YScTe (P4/nmm) by r2SCAN+rVV10 -> nearest neighbours (Sc–Sc) 2.99 Å, nearest neighbours (Sc–Te) 3.03 Å, nearest neighbours (Y–Te) 3.11 Å
Zr3N2 (R-3m) by r2SCAN meta-GGA -> nearest neighbours (Zr–N) 2.29 Å
Sb16Te3 (R-3m) by r2SCAN+rVV10 -> nearest neighbours (Sb–Sb) 2.92 Å, nearest neighbours (Sb–Te) 3.01 Å
Cs3CaCe2S6 (C2/m) by r2SCAN+rVV10 -> nearest neighbours (Ce–S) 2.80 Å, nearest neighbours (Ca–S) 2.88 Å, nearest neighbours (Cs–S) 3.46 Å
CsAcMnS4 (P2_1/m, No. 11) by r2SCAN+rVV10 -> nearest neighbours (Mn–S) 2.17 Å, nearest neighbours (Ac–S) 2.94 Å, nearest neighbours (Cs–S) 3.47 Å
Sc4CSe (C2/c) by r2SCAN meta-GGA -> nearest neighbours (Sc–C) 2.27 Å, nearest neighbours (Sc–Se) 2.62 Å
Sr8Ga2Sn (C2/m, No. 12) by r2SCAN meta-GGA -> nearest neighbours (Sr–Ga) 3.22 Å, nearest neighbours (Sr–Sn) 3.46 Å
Ba2In2SnBi4 (C2/m, No. 12) by r2SCAN+rVV10 -> nearest neighbours (In–Bi) 2.97 Å, nearest neighbours (Sn–Bi) 3.32 Å, nearest neighbours (Ba–Bi) 3.54 Å
NiPtCu (I4mm, No. 107) by r2SCAN meta-GGA -> nearest neighbours (Ni–Cu) 2.49 Å, nearest neighbours (Ni–Pt) 2.59 Å
Lu2Ni21B6 (Fm-3m) by r2SCAN meta-GGA -> nearest neighbours (Ni–B) 2.08 Å, nearest neighbours (Ni–Ni) 2.37 Å, nearest neighbours (Lu–Ni) 2.51 Å
CaBi2GaO6 (R3, No. 146) by r2SCAN meta-GGA -> nearest neighbours (Ga–O) 1.97 Å, nearest neighbours (Ca–O) 2.26 Å, nearest neighbours (Bi–O) 2.27 Å
Ba5Sn2Bi5 (C2/m, No. 12) by r2SCAN+rVV10 -> nearest neighbours (Sn–Bi) 2.92 Å, nearest neighbours (Bi–Bi) 3.28 Å, nearest neighbours (Ba–Sn) 3.45 Å, nearest neighbours (Ba–Bi) 3.51 Å
CsHgSbCl6 (P312, No. 149) by r2SCAN+rVV10 -> nearest neighbours (Sb–Cl) 2.67 Å, nearest neighbours (Hg–Cl) 2.68 Å, nearest neighbours (Cs–Cl) 3.43 Å
C7H8N2S (P2_1/c, No. 14) by r2SCAN+rVV10 -> nearest neighbours (H–N) 1.01 Å, nearest neighbours (C–H) 1.08 Å, nearest neighbours (C–N) 1.33 Å, nearest neighbours (C–C) 1.39 Å, nearest neighbours (C–S) 1.70 Å
HfTiNiIr (F-43m, No. 216) by r2SCAN meta-GGA -> nearest neighbours (Hf–Ir) 2.72 Å, nearest neighbours (Hf–Ni) 2.72 Å, nearest neighbours (Ti–Ni) 2.72 Å
ReP3 (Pnma, No. 62) by r2SCAN meta-GGA -> nearest neighbours (P–P) 2.21 Å, nearest neighbours (Re–P) 2.35 Å
CaCu8P4 (I4/m, No. 87) by r2SCAN meta-GGA -> nearest neighbours (Cu–P) 2.24 Å, nearest neighbours (Ca–P) 3.27 Å
CePtGe2 (Immm, No. 71) by r2SCAN meta-GGA -> nearest neighbours (Ge–Ge) 2.44 Å, nearest neighbours (Pt–Ge) 2.51 Å, nearest neighbours (Ce–Ge) 3.06 Å
AuIn3Ga3Ge2 (P-62m, No. 189) by r2SCAN meta-GGA -> nearest neighbours (Ga–Ge) 2.73 Å, nearest neighbours (Au–Ga) 2.77 Å, nearest neighbours (Au–In) 2.88 Å
Sr2AuScO6 (Fm-3m, No. 225) by r2SCAN meta-GGA -> nearest neighbours (Au–O) 1.97 Å, nearest neighbours (Sc–O) 2.05 Å, nearest neighbours (Sr–O) 2.84 Å
C11H12O5 (Cc, No. 9) by r2SCAN+rVV10 -> nearest neighbours (C–H) 1.08 Å, nearest neighbours (C–O) 1.21 Å, nearest neighbours (C–C) 1.33 Å
LaFeNi (Imma, No. 74) by r2SCAN meta-GGA -> nearest neighbours (Fe–Fe) 2.49 Å, nearest neighbours (Fe–Ni) 2.66 Å, nearest neighbours (La–Ni) 2.99 Å
NiPt2Al4 (R-3m, No. 166) by r2SCAN meta-GGA -> nearest neighbours (Pt–Al) 2.53 Å, nearest neighbours (Ni–Al) 2.58 Å
Li2Mn2Si4O11 (P-1, No. 2) by r2SCAN+U -> nearest neighbours (Si–O) 1.59 Å, nearest neighbours (Li–O) 1.96 Å, nearest neighbours (Mn–O) 2.08 Å
ZnGaAlTeSe3 (P1) by r2SCAN+rVV10 -> nearest neighbours (Al–Se) 2.40 Å, nearest neighbours (Ga–Se) 2.42 Å, nearest neighbours (Zn–Se) 2.46 Å, nearest neighbours (Ga–Te) 2.60 Å
Rb2HoYSe4 (P2/m, No. 10) by r2SCAN+rVV10 -> nearest neighbours (Ho–Se) 2.86 Å, nearest neighbours (Y–Se) 2.88 Å, nearest neighbours (Rb–Se) 3.39 Å
ScRhAl (Imma, No. 74) by r2SCAN meta-GGA -> nearest neighbours (Rh–Al) 2.56 Å, nearest neighbours (Sc–Rh) 2.87 Å
rock-salt PbTe (Fm-3m) by r2SCAN+rVV10 -> nearest neighbours (Pb–Te) 3.25 Å
Li2In (Cmcm, No. 63) by r2SCAN meta-GGA -> nearest neighbours (Li–In) 2.82 Å, nearest neighbours (Li–Li) 2.82 Å
Y2RuPt3Si4 (P-4m2, No. 115) by r2SCAN meta-GGA -> nearest neighbours (Pt–Si) 2.41 Å, nearest neighbours (Ru–Si) 2.43 Å, nearest neighbours (Y–Pt) 3.14 Å
UNi2Si2 (I4/mmm, No. 139) by r2SCAN meta-GGA -> nearest neighbours (Ni–Si) 2.30 Å, nearest neighbours (U–Ni) 3.07 Å
AgSnSb2Te4 (P2/m) by r2SCAN+rVV10 -> nearest neighbours (Ag–Te) 3.00 Å, nearest neighbours (Sb–Te) 3.07 Å, nearest neighbours (Sn–Te) 3.08 Å